Computed values

formula	symmetry	case	method	remark	E_surf [J/m^2]	observed
Ca3FeN3	Cmcm	(110) surface, 12.8 Å film	DFT-r2SCAN	-	1.50	-
Fe	R-3m	(0001) surface, 13.5 Å thick film	BEEF-vdW	-	2.80	Fe (Im-3m): mean surface energy = 2 J/m² (rounded value)
ZrLa2CaO6	P21/c	(010) surface, 6.0 Å thick film	DFT-HSE06	-	1.00	-
CsTeSe3	P21/c	(001) surface, 13.1 Å thick film	PET-OMAD-S (machine-learned potential)	-	0.14	-
TaNb2W3	P4/mmm	(101) surface, 12.2 Å film	HSE03	doubtful: it includes the strain energy of another functional's geometry	3.45	-
Ca2Ti2SnO8	C2/m	(100) surface, 10.4 Å film	DFT-PBEsol	-	0.99	-
NiCs2Br5	I4mm	(100) surface, 18.8 Å thick film	vdW-DF-C09	doubtful: it includes the strain energy of another functional's geometry	0.26	-
Cu8Fe	I4/mmm	(100) surface, 7.6 Å thick film	r2SCAN+rVV10	not the ground state; doubtful: it includes the strain energy of another functional's geometry	2.13	-
Ti2Pd2In	P4/mbm	(100) surface, 3.7 Å film	PET-MAD-S 1.6 (machine-learned potential)	-	1.66	-
Pt2YBa	P4/mmm	(110) surface, 5.0 Å thick film	PET-OMAD-S (machine-learned potential)	-	0.64	-
Zn2SnSb2	I4cm	(100) surface, 16.6 Å thick film	DFT-HSE06	doubtful: it includes the strain energy of another functional's geometry	0.33	-
PdNb3S6	R-3	(11-20) surface, 11.6 Å thick film	DFT-HSE06	doubtful: it includes the strain energy of another functional's geometry	0.24	-
Nb2Ti3	I4/mmm	(001) surface, 21.8 Å thick film	r2SCAN+D3(BJ)	-	2.16	-
TiAu2Al	Fm-3m	(110) surface, 6.8 Å film	DFT-PBEsol	-	1.44	-
L12 TiAl3	Pm-3m	(111) surface, 6.8 Å film	DFT-r2SCAN	-	1.20	-
SnTa4C2As	P-6m2	(11-20) surface, 4.9 Å thick film	HISS	doubtful: it includes the strain energy of another functional's geometry	2.33	-
ZnSr2O3	C2/c	(001) surface, 5.9 Å thick film	DFT (LDA)	doubtful: it includes the strain energy of another functional's geometry	1.18	-
BaPtSi3	I4mm	(100) surface, 6.6 Å film	DFT-r2SCAN	-	0.89	-
Ru2Mg2P	P4/mbm	(100) surface, 6.0 Å thick film	DFT-r2SCAN	-	1.89	-
Cu5Au2Pd4	C2/m	(100) surface, 12.8 Å thick film	PET-OMat-S (machine-learned potential)	-	1.51	-
La4AsTe3	R-3m	(10-10) surface, 3.8 Å film	SG4	doubtful: it includes the strain energy of another functional's geometry	0.93	-
W6Ta	R-3	(10-10) surface, 6.8 Å thick film	r2SCAN+D3(BJ)	doubtful: it includes the strain energy of another functional's geometry	4.22	-
Sn2Pd4YMg	R-3m	(10-10) surface, 4.0 Å thick film	optPBE-vdW	doubtful: it includes the strain energy of another functional's geometry	1.15	-
Mo2RuCu	P4mm	(110) surface, 6.7 Å film	DFT-r2SCAN	-	2.32	-